{"formula": "W(CO)6 adsorbed on a free monolayer of MoS2, with one top S in 16 missing", "case": "coverage 0.72 per nm², reacted: split into WC5O5 (unbound) and CO (on Mo), 1 W-C bond opened and 1 W-O bond formed", "xc": "rev-vdW-DF2//r2SCAN+rVV10", "remark": "not checked against measurements; other products may be lower", "reactive adsorption energy from the gas (negative if exothermic) [eV]": -0.72}
{"formula": "Si₂N₂O", "sg": "Cmc2₁, orthorhombic", "case": "N on the O site, charge 0, Cs symmetry, atom: the defect's N, with 2 Si as neighbours", "xc": "DFT (r2SCAN)", "Si-N-Si angle [deg]": 146}
{"formula": "bare Mo(110)", "case": "C atom (bonded to H and 2 C, and to 3 Mo of the surface) of intact adsorbed MgCp2, coverage 0.89 per nm²", "xc": "r2SCAN ΔSCF on r2SCAN+rVV10 geometries", "remark": "its lab check passed, but had no case like this; partly dissociated, with a bond stretched by over 18%", "C 1s binding energy (referenced to the Fermi level, calibrated to one measured line) [eV]": 284.94}
{"formula": "the product complex of the gas-phase protolysis TaCp(CO)4 + CH3OH → Ta(CH3O)(CO)4 + CpH", "case": "singlet", "xc": "ωB97X-D3(BJ)", "S_rel (298 K, 1 bar, separated reactants as zero) [J/(mol K)]": -147.8, "sum of Hirshfeld atomic charges Σq over the fragment from reactant 1 [e]": 0.13}
{"formula": "amorphous Ga-Zn oxide (Ga:Zn = 5:1)", "case": "O atom (bonded to 2 Ga and 1 Zn; 2.88 Å from the defect) (the higher in shift of 2 such) at an O vacancy with one H 4.0 Å away (charge +1; as H on metal; the missing O was bonded to 3 Ga; the metals nearest to the vacant site are Ga at 1.7 Å, Ga at 2.1 Å, Ga at 2.4 Å, Ga at 3.0 Å and Ga at 3.4 Å)", "xc": "DFT (r2SCAN)", "remark": "not checked against measurements; a learned potential made the glass; includes a lasting rearrangement of the glass; without the cell's charged background, about 0.2 eV higher per unit of positive charge; with the core hole its sign may differ", "initial-state oxygen 1s core-electron binding energy minus its mean value in the film without defects [eV]": 0.59, "defect-induced initial-state shift in the O 1s binding energy of the same atom [eV]": 0.04}
{"formula": "aqueous [Zr(C6H5O)(OH)3(H2O)2]", "case": "distorted octahedral, singlet, ligand bound by 1 phenolic O; ligand, in any protonation state: phenolate", "xc": "B3LYP-D4/C-PCM with no outer waters", "Zr–O bond length to the phenolic donor [Å]": 2.043, "shortest Zr–O(hydroxo) bond distance [Å]": 2.015, "longest Zr–OH bond length [Å]": 2.021, "Zr–OH₂ distance [Å]": 2.374}
{"formula": "GaInZnO₄", "sg": "R3m, rhombohedral", "case": "Gd-on-Ga substitution, ordered structure, neutral defects, concentration 1 × 10²⁰ cm⁻³, directionally averaged", "xc": "r2SCAN + T-matrix and Boltzmann transport", "remark": "this method missed its lab check; the real, disordered material conducts heat much less well; probably a little high, from the phonon mesh", "decrease in the lattice contribution to the thermal conductivity at 300 K [%]": 20, "thermal resistivity increment ΔW (300 K) [m K/kW]": 11}
{"formula": "surface reaction SiH₂I₂* → SiH₂I* + I* on the silicon-terminated (111) face of C54-phase TiSi₂ at an initial N(CH₃)₂ coverage of 3.7 per nm²", "case": "surface cell area 1.36 nm²", "xc": "harmonic transition-state theory on RPBE//rev-vdW-DF2", "remark": "it may split as it lands; the layer rearranges into a higher form than its reference, and a lower one may exist; the reactant is unbound in this method, so this means little", "log10 k_fwd (s⁻¹) at 200 °C": -4.0, "log10 k_fwd (s⁻¹) at 300 °C": -1.1, "log10 k_fwd (s⁻¹) at 400 °C": 0.9}